1. initially bare anatase TiO2(001), after replacing 5.5 O per nm² by 2 Cl each, 1.28 nm² cell: HSE06//r²SCAN+rVV10 (remark: a rebuilt layer, which a real surface needn't reach; the starting surface has a lower form) highest occupied level of the slab's upper half (relative to vacuum) -8.34 eV, lowest unoccupied level of the slab's upper half (relative to vacuum) -5.58 eV
2. initially bare GaN(10-10), after replacing 3.0 N per nm² by 3 F each, 0.99 nm² cell: r²SCAN+rVV10 highest occupied level of the slab's upper half (relative to vacuum) -9.04 eV, lowest unoccupied level of the slab's upper half (relative to vacuum) -6.06 eV
3. hydroxyl-terminated MgO(111) slab with 13.1 bridging OH per nm², modified by substituting Br for 13.1 OH per nm², in-plane supercell area: 0.92 nm2: r²SCAN+rVV10 (remark: a rebuilt layer, which a real surface needn't reach) highest occupied level of the slab's upper half (relative to vacuum) -7.28 eV, lowest unoccupied level of the slab's upper half (relative to vacuum) -2.76 eV